Relaxed structures from a DFT study of Ge on As's site at the As core of the 30° Shockley partial in GaAs (F-43m)

They can include metastable forms and reference structures, such as a clean host or a free molecule. Learned potentials proposed many of the starting structures, and made any amorphous part.

The defect in the dipole's cell (As287Ga288Ge, charge -1), relaxed in r2SCAN:
576
Lattice="21.4436 -19.6645 0.9696 20.3312 19.6645 -0.8532 0 0 16.0337" pbc="T T T"
As 12.494 9.41 -0.361
Ga 28.724 10.23 -0.288
As 17.195 6.133 -0.184
As 24.151 6.122 -0.153
Ga 19.515 6.942 -0.152
Ga 26.457 6.938 -0.206
As 19.489 9.395 -0.164
As 26.427 9.388 -0.209
Ga 14.829 10.217 -0.234
Ga 21.806 10.209 -0.158
As 14.856 12.678 -0.206
As 21.912 2.851 -0.072
Ga 17.255 3.681 -0.119
Ga 24.216 3.67 -0.098
As 21.807 12.663 -0.123
Ga 17.188 13.489 -0.133
Ga 24.118 13.482 -0.149
As 24.145 15.935 -0.076
Ga 15.205 0.406 0.048
Ga 22.023 0.399 0.045
As 17.252 15.944 -0.047
Ga 19.584 16.778 -0.02
As 12.967 -0.445 0.145
Ga 26.859 -2.857 0.237
Ga 12.966 -2.904 0.288
As 29.294 -6.935 0.401
As 31.642 -3.584 0.394
Ga 10.735 -6.294 0.462
Ga 31.623 -6.066 0.494
As 10.747 -3.899 0.484
As 8.395 -7.005 0.597
Ga 6.11 -2.884 0.731
Ga 33.999 -2.807 0.86
As 6.148 -0.416 0.871
Ga 3.914 0.433 0.957
As 41.224 -0.423 1.097
Ga 38.936 0.411 1.159
As 4.223 2.88 1.205
As 34.161 -0.365 1.278
Ga 6.589 3.679 1.278
As 6.638 6.142 1.37
Ga 34.489 3.747 1.505
As 34.527 6.189 1.535
Ga 8.983 6.929 1.557
Ga 11.328 10.255 1.617
As 11.44 2.814 1.683
As 32.19 2.995 1.674
As 13.695 6.14 1.72
Ga 29.909 6.999 1.671
As 29.892 9.437 1.693
Ge 9.586 -0.613 1.815
Ga 13.739 3.683 1.796
Ga 27.678 3.68 1.849
As 27.622 6.135 1.79
Ga 16.018 6.951 1.805
As 16.003 9.407 1.784
As 22.959 9.386 1.842
Ga 18.328 10.217 1.838
Ga 25.268 10.2 1.804
As 25.26 12.646 1.835
As 18.431 2.856 1.909
As 25.381 2.856 1.91
Ga 20.741 3.669 1.92
As 20.678 6.122 1.861
Ga 22.99 6.935 1.852
As 18.342 12.672 1.874
Ga 20.662 13.49 1.892
As 23.219 -0.42 2.048
As 30.042 -0.407 1.954
Ga 25.518 0.403 2.009
As 20.712 15.945 1.976
Ga 23.031 16.776 1.957
As 16.277 -0.415 2.112
Ga 11.726 0.382 2.081
Ga 18.571 0.406 2.069
As 18.731 -16.789 2.208
Ga 21.044 -15.959 2.176
As 21.042 -3.685 2.19
Ga 16.399 -2.867 2.217
Ga 23.353 -2.871 2.192
As 21.108 -13.503 2.251
Ga 16.499 -12.668 2.311
Ga 23.429 -12.686 2.262
As 16.502 -10.219 2.334
As 23.45 -10.228 2.29
Ga 18.811 -9.405 2.291
Ga 25.775 -9.414 2.333
As 18.788 -6.953 2.273
As 25.767 -6.956 2.307
Ga 21.099 -6.138 2.257
As 14.108 -3.699 2.305
As 28.051 -3.678 2.284
Ga 30.372 -2.82 2.32
Ga 14.151 -6.15 2.351
Ga 28.092 -6.134 2.378
Ga 9.55 -2.954 2.413
Ga 32.169 0.655 2.376
As 30.449 -10.257 2.484
Ga 11.877 -9.437 2.465
As 11.86 -6.999 2.492
As 32.793 -6.932 2.535
Ga 7.229 -6.199 2.615
As 7.257 -3.77 2.672
Ga 35.135 -6.149 2.756
As 35.19 -3.691 2.842
Ga 7.567 0.398 2.757
Ga 37.547 -2.889 2.936
As 2.836 -0.423 2.971
Ga 0.554 0.418 3.034
As 37.789 -0.436 3.145
Ga 35.507 0.366 3.243
As 7.78 2.833 3.279
As 35.617 2.855 3.459
Ga 10.155 3.584 3.594
As 10.164 6.074 3.595
Ga 33.38 6.99 3.56
As 12.494 9.409 3.649
Ga 31.083 3.848 3.689
As 31.051 6.262 3.679
Ga 12.49 6.932 3.697
Ga 28.738 10.226 3.719
As 14.927 2.853 3.843
As 28.841 2.862 3.841
As 17.19 6.126 3.825
Ga 26.464 6.949 3.8
As 19.49 9.394 3.844
As 26.433 9.399 3.797
Ga 14.826 10.222 3.776
As 14.847 12.685 3.806
As 21.916 2.853 3.933
Ga 17.249 3.671 3.894
Ga 24.218 3.671 3.908
As 24.159 6.124 3.854
Ga 19.511 6.939 3.858
Ga 21.807 10.211 3.85
As 21.817 12.668 3.884
Ga 17.18 13.49 3.881
Ga 24.132 13.49 3.855
As 24.184 15.948 3.93
Ga 22.06 0.402 4.042
Ga 28.912 0.381 3.979
As 17.235 15.945 3.974
Ga 19.564 16.775 3.994
As 19.767 -0.418 4.064
As 26.627 -0.421 4.057
Ga 15.063 0.406 4.094
As 22.186 -16.784 4.173
Ga 17.579 -15.964 4.23
Ga 24.518 -15.956 4.184
As 17.576 -3.69 4.216
As 24.53 -3.691 4.22
Ga 19.876 -2.869 4.185
As 12.754 -0.43 4.194
As 17.64 -13.505 4.298
As 24.586 -13.499 4.27
Ga 19.951 -12.684 4.264
Ga 26.92 -12.685 4.333
As 19.966 -10.227 4.292
Ga 22.283 -9.411 4.29
As 15.326 -6.963 4.339
As 22.265 -6.956 4.271
Ga 17.629 -6.141 4.279
Ga 24.585 -6.145 4.295
Ga 12.931 -2.879 4.302
Ga 26.847 -2.865 4.253
As 13.05 -10.242 4.436
As 26.951 -10.222 4.352
Ga 15.349 -9.41 4.35
As 29.298 -6.932 4.409
As 31.659 -3.582 4.399
Ga 29.285 -9.406 4.46
Ga 10.676 -6.141 4.489
Ga 31.629 -6.065 4.5
As 10.634 -3.678 4.491
As 8.386 -6.994 4.602
Ga 6.176 -2.895 4.71
As 6.405 -0.427 4.804
Ga 34.04 -2.844 4.853
Ga 4.093 0.414 4.94
Ga 32.255 0.65 4.859
As 41.153 -0.424 5.127
Ga 38.867 0.414 5.201
As 4.249 2.875 5.205
As 34.378 -0.431 5.273
Ga 6.597 3.69 5.263
As 6.644 6.149 5.374
Ga 34.511 3.752 5.484
As 34.536 6.191 5.543
As 32.228 2.975 5.637
Ga 8.988 6.932 5.557
Ga 11.328 10.258 5.625
As 11.38 2.783 5.706
As 13.675 6.112 5.732
Ga 29.904 7.006 5.71
As 29.891 9.441 5.714
Ga 13.716 3.645 5.811
Ga 27.67 3.684 5.828
As 27.617 6.139 5.798
Ga 16.006 6.934 5.812
As 15.996 9.394 5.79
As 22.961 9.388 5.85
Ga 18.324 10.208 5.845
Ga 25.271 10.2 5.813
As 25.26 12.649 5.848
As 30.243 -0.35 5.947
As 18.439 2.857 5.916
As 25.375 2.856 5.919
Ga 20.748 3.671 5.927
As 20.682 6.123 5.868
Ga 22.994 6.936 5.857
As 18.342 12.664 5.879
Ga 20.663 13.487 5.896
Ga 23.035 16.781 5.949
Ga 18.599 0.407 6.045
Ga 25.482 0.402 6.047
As 20.717 15.943 5.974
As 16.313 -0.422 6.066
As 23.193 -0.423 6.075
As 18.716 -16.787 6.22
Ga 21.034 -15.957 6.187
As 21.039 -3.687 6.205
Ga 16.41 -2.874 6.211
Ga 23.35 -2.873 6.204
As 21.103 -13.501 6.261
Ga 16.505 -12.666 6.318
Ga 23.424 -12.678 6.272
As 16.505 -10.217 6.346
As 23.451 -10.221 6.298
Ga 18.813 -9.405 6.302
Ga 25.778 -9.406 6.344
As 18.788 -6.953 6.287
As 25.775 -6.947 6.315
Ga 14.161 -6.161 6.346
Ga 21.098 -6.14 6.27
As 14.119 -3.71 6.283
As 28.074 -3.658 6.289
Ga 30.4 -2.783 6.318
Ga 11.635 0.378 6.26
Ga 11.88 -9.446 6.442
As 11.868 -7.01 6.437
Ga 28.104 -6.12 6.385
As 30.451 -10.255 6.491
As 32.789 -6.93 6.546
Ga 7.232 -6.208 6.63
Ga 9.533 -3.015 6.613
As 7.228 -3.769 6.71
Ga 35.13 -6.146 6.777
As 35.174 -3.687 6.878
As 2.866 -0.416 6.914
Ga 7.346 0.426 6.933
Ga 37.526 -2.878 6.957
Ga 0.58 0.419 6.993
As 9.519 -0.619 7.245
As 37.705 -0.418 7.2
Ga 35.411 0.443 7.333
As 7.756 2.85 7.288
As 35.6 2.9 7.48
Ga 10.147 3.597 7.627
As 10.153 6.08 7.605
Ga 33.374 6.992 7.567
Ga 31.085 3.729 7.674
As 31.071 6.18 7.677
Ga 12.486 6.931 7.707
As 12.493 9.407 7.656
Ga 28.725 10.227 7.73
As 14.946 2.85 7.85
As 28.813 2.885 7.839
As 17.194 6.132 7.832
Ga 26.458 6.938 7.811
As 26.428 9.389 7.807
Ga 14.828 10.214 7.783
As 14.854 12.675 7.811
Ga 28.999 0.441 7.912
As 21.914 2.851 7.945
Ga 17.257 3.679 7.898
Ga 24.217 3.671 7.919
As 24.152 6.123 7.864
Ga 19.515 6.941 7.865
As 19.489 9.395 7.853
Ga 21.806 10.208 7.859
As 21.807 12.662 7.894
Ga 17.187 13.487 7.885
Ga 24.118 13.48 7.866
As 24.14 15.933 7.94
As 26.7 -0.409 8.033
As 17.25 15.943 7.97
Ga 19.582 16.777 7.997
As 19.729 -0.417 8.085
Ga 15.214 0.409 8.07
Ga 22.028 0.399 8.063
As 22.192 -16.784 8.174
Ga 17.58 -15.959 8.246
Ga 24.523 -15.957 8.183
As 17.563 -3.687 8.229
As 24.541 -3.684 8.226
Ga 19.866 -2.868 8.196
As 12.969 -0.458 8.159
As 17.64 -13.502 8.309
As 24.588 -13.5 8.271
Ga 19.951 -12.683 8.275
Ga 26.922 -12.691 8.339
As 19.97 -10.227 8.301
Ga 22.286 -9.409 8.3
As 22.272 -6.954 8.279
Ga 17.62 -6.14 8.29
Ga 24.592 -6.139 8.303
Ga 12.989 -2.92 8.303
Ga 26.86 -2.857 8.253
As 13.031 -10.225 8.446
As 26.95 -10.226 8.361
Ga 15.339 -9.412 8.36
As 15.314 -6.961 8.351
As 29.293 -6.934 8.419
As 31.642 -3.584 8.411
Ga 29.284 -9.409 8.468
Ga 10.734 -6.305 8.485
Ga 31.622 -6.066 8.512
As 10.758 -3.897 8.491
As 8.394 -7.005 8.611
Ga 6.106 -2.901 8.734
Ga 33.999 -2.807 8.877
As 6.143 -0.426 8.872
Ga 3.904 0.439 8.981
As 41.219 -0.424 9.115
Ga 38.932 0.411 9.176
As 4.221 2.883 9.222
As 34.16 -0.365 9.294
Ga 6.587 3.681 9.287
As 6.637 6.142 9.389
Ga 34.49 3.745 9.521
As 34.529 6.186 9.551
Ga 8.983 6.927 9.574
Ga 11.327 10.253 9.634
As 11.424 2.805 9.7
As 32.19 2.994 9.691
As 13.687 6.128 9.737
Ga 29.909 6.998 9.688
As 29.893 9.436 9.711
As 9.582 -0.625 9.775
Ga 13.74 3.669 9.814
As 27.623 6.136 9.807
Ga 16.015 6.943 9.822
As 16 9.401 9.801
Ga 25.273 10.204 9.821
As 18.432 2.856 9.926
As 25.382 2.856 9.927
Ga 20.743 3.67 9.936
Ga 27.679 3.68 9.866
As 20.68 6.123 9.878
Ga 22.992 6.937 9.869
As 22.962 9.39 9.859
Ga 18.325 10.213 9.855
As 18.34 12.669 9.891
As 25.266 12.655 9.852
Ga 20.661 13.487 9.91
As 30.041 -0.408 9.971
Ga 25.521 0.404 10.026
As 20.71 15.943 9.993
Ga 23.028 16.774 9.974
As 16.279 -0.416 10.132
As 23.222 -0.42 10.065
Ga 11.767 0.389 10.094
Ga 18.575 0.406 10.086
As 18.729 -16.789 10.226
Ga 21.042 -15.959 10.193
As 21.044 -3.686 10.208
Ga 16.408 -2.869 10.233
Ga 23.355 -2.871 10.209
As 21.107 -13.503 10.269
Ga 16.5 -12.67 10.328
Ga 23.428 -12.685 10.28
As 23.45 -10.228 10.308
Ga 18.812 -9.406 10.308
As 18.791 -6.954 10.291
As 25.766 -6.955 10.325
Ga 21.101 -6.139 10.275
As 14.117 -3.705 10.325
As 28.051 -3.677 10.302
Ga 30.372 -2.82 10.337
As 16.504 -10.221 10.351
Ga 25.774 -9.412 10.353
Ga 14.157 -6.158 10.368
Ga 28.092 -6.134 10.395
Ga 9.563 -3.013 10.426
Ga 32.169 0.655 10.393
As 30.448 -10.259 10.501
Ga 11.879 -9.441 10.482
As 11.864 -7.001 10.511
As 32.792 -6.934 10.552
Ga 7.238 -6.197 10.633
As 7.253 -3.754 10.687
Ga 35.134 -6.15 10.773
Ga 7.491 0.407 10.766
As 35.189 -3.692 10.859
Ga 37.545 -2.89 10.953
As 2.828 -0.425 10.989
Ga 0.547 0.419 11.05
As 37.786 -0.437 11.162
Ga 35.505 0.366 11.26
As 7.798 2.824 11.282
As 35.616 2.855 11.477
Ga 10.174 3.581 11.634
As 10.163 6.07 11.611
Ga 33.381 6.987 11.575
Ga 31.084 3.848 11.706
As 31.051 6.262 11.696
Ga 12.491 6.928 11.717
As 12.493 9.405 11.666
Ga 28.739 10.229 11.736
As 17.189 6.124 11.842
Ga 26.465 6.951 11.816
As 26.434 9.401 11.815
Ga 14.825 10.22 11.793
As 14.846 12.683 11.822
As 14.925 2.852 11.863
As 28.841 2.862 11.858
Ga 17.249 3.669 11.911
Ga 24.219 3.672 11.925
As 24.16 6.126 11.871
Ga 19.51 6.938 11.875
As 19.49 9.394 11.861
Ga 21.808 10.211 11.868
As 21.818 12.667 11.901
Ga 17.179 13.488 11.898
Ga 24.134 13.489 11.875
As 24.184 15.946 11.946
Ga 28.913 0.381 11.996
As 21.917 2.854 11.95
As 17.233 15.944 11.99
Ga 19.563 16.774 12.011
As 19.77 -0.418 12.08
As 26.627 -0.421 12.074
Ga 15.052 0.405 12.105
Ga 22.062 0.403 12.059
As 22.185 -16.784 12.19
Ga 17.578 -15.964 12.248
Ga 24.517 -15.956 12.204
As 17.577 -3.69 12.235
As 24.53 -3.691 12.238
Ga 19.877 -2.87 12.202
As 12.731 -0.434 12.218
As 17.64 -13.505 12.316
As 24.585 -13.499 12.287
Ga 19.95 -12.684 12.282
As 19.966 -10.227 12.31
Ga 22.282 -9.411 12.308
As 22.265 -6.956 12.289
Ga 17.631 -6.142 12.296
Ga 24.585 -6.144 12.313
Ga 12.936 -2.884 12.316
Ga 26.848 -2.865 12.271
Ga 26.919 -12.689 12.353
As 26.951 -10.225 12.37
Ga 15.35 -9.411 12.367
As 15.328 -6.964 12.357
As 29.297 -6.933 12.426
As 31.658 -3.582 12.416
As 13.052 -10.245 12.452
Ga 29.285 -9.407 12.478
Ga 10.676 -6.138 12.502
Ga 31.628 -6.066 12.517
As 10.636 -3.665 12.519
As 8.387 -6.99 12.623
Ga 6.174 -2.899 12.744
As 6.405 -0.436 12.834
Ga 34.039 -2.845 12.87
Ga 32.255 0.65 12.877
Ga 4.087 0.412 12.952
As 41.148 -0.425 13.142
Ga 38.863 0.414 13.217
As 4.251 2.871 13.222
As 34.377 -0.431 13.291
Ga 6.605 3.668 13.291
As 6.649 6.134 13.386
Ga 34.511 3.752 13.501
As 34.535 6.192 13.56
Ga 8.989 6.928 13.578
Ga 11.327 10.257 13.642
As 11.385 2.779 13.733
As 32.228 2.975 13.654
Ga 29.903 7.007 13.726
As 29.891 9.443 13.731
Ga 13.717 3.645 13.834
Ga 27.67 3.684 13.844
As 13.676 6.112 13.751
As 27.617 6.139 13.815
Ga 16.006 6.935 13.83
As 15.997 9.395 13.807
Ga 25.272 10.202 13.831
As 18.438 2.857 13.932
As 25.374 2.856 13.936
Ga 20.747 3.671 13.943
As 20.682 6.124 13.885
Ga 22.994 6.936 13.874
As 22.962 9.388 13.867
Ga 18.324 10.208 13.861
As 18.343 12.664 13.895
As 25.262 12.651 13.867
Ga 20.664 13.487 13.913
As 30.242 -0.35 13.965
As 20.718 15.942 13.99
Ga 23.037 16.781 13.969
As 16.306 -0.421 14.075
As 23.192 -0.422 14.092
Ga 18.593 0.406 14.056
Ga 25.481 0.403 14.064
As 18.715 -16.787 14.237
Ga 21.033 -15.957 14.205
As 21.039 -3.687 14.223
Ga 16.404 -2.873 14.226
Ga 23.349 -2.872 14.222
As 21.103 -13.501 14.278
Ga 16.504 -12.666 14.335
Ga 23.424 -12.679 14.29
As 23.451 -10.222 14.315
Ga 18.812 -9.404 14.32
As 18.787 -6.952 14.305
As 25.775 -6.947 14.332
Ga 21.097 -6.139 14.287
As 14.113 -3.705 14.306
As 28.074 -3.658 14.306
Ga 30.4 -2.783 14.336
Ga 11.594 0.365 14.291
As 16.504 -10.217 14.365
Ga 25.778 -9.407 14.361
As 11.868 -7.009 14.449
Ga 14.159 -6.156 14.361
Ga 28.104 -6.12 14.402
As 30.45 -10.259 14.507
Ga 11.879 -9.445 14.454
As 32.789 -6.931 14.562
Ga 9.531 -2.978 14.646
Ga 7.233 -6.2 14.654
As 7.233 -3.763 14.738
Ga 35.129 -6.147 14.793
As 35.175 -3.688 14.895
As 2.863 -0.417 14.926
Ga 37.526 -2.878 14.974
Ga 0.579 0.419 15.005
Ga 7.375 0.411 14.961
As 37.705 -0.418 15.218
As 9.528 -0.612 15.292
As 7.764 2.843 15.315
Ga 35.411 0.444 15.35
As 35.6 2.901 15.497
As 10.156 6.081 15.623
Ga 33.373 6.995 15.583
Ga 10.156 3.597 15.657
Ga 31.085 3.73 15.691
As 31.07 6.182 15.694
Ga 12.488 6.935 15.725
Ga 28.999 0.442 15.929
As 14.947 2.851 15.869
As 28.813 2.886 15.856
As 26.699 -0.409 16.05
As 19.723 -0.416 16.098
As 22.193 -16.785 16.189
Ga 24.526 -15.959 16.203
As 17.557 -3.684 16.246
As 24.54 -3.684 16.243
Ga 19.861 -2.867 16.212
Ga 17.579 -15.959 16.264
As 17.639 -13.501 16.327
As 24.59 -13.502 16.286
Ga 19.951 -12.682 16.292
As 19.969 -10.226 16.318
Ga 22.285 -9.409 16.317
As 22.271 -6.954 16.296
Ga 17.615 -6.137 16.307
Ga 24.591 -6.139 16.319
Ga 26.926 -12.697 16.354
As 26.952 -10.23 16.375
Ga 15.336 -9.408 16.377
As 15.31 -6.957 16.369
As 13.029 -10.221 16.462
Ga 29.284 -9.41 16.484
